Simulation summary

slab of Si(110) whose top-layer atoms are each capped with one H, etch step (*Si)(*SiH)2Si(OH) + H2O(g) → (*Si)(*SiH)Si(OH)2 + *SiH2 (H2O breaking the Si-Si chain bond), 1.25 nm² cell
functional: HSE06-D3(BJ)//r2SCAN+rVV10 with a ωB97M-V cluster correction
remark: r2SCAN+rVV10 missed its lab check on barriers
barrier height ΔE‡ above the adsorbed pre-reaction complex: 2.39 eV
transition-state energy relative to the separated reactants: 2.06 eV
reverse barrier: 1.87 eV

amorphous SiO2 with 4.1 OH/nm², reaction O-H* + SiMe3(OMe) → O-SiMe3* + MeOH (first ligand exchange), 1.45 nm² cell
functional: r2SCAN+rVV10
remark: this method missed its lab check on barriers; one patch of a glass that a learned potential made
ΔE‡ (from the adsorbed state): 1.44 eV
transition-state energy relative to the separated reactants: 0.40 eV
energy barrier of the reverse surface reaction, from adsorbed products: 1.24 eV
overall reaction barrier, maximum energy rise from any state to a subsequent state, including product desorption: 1.44 eV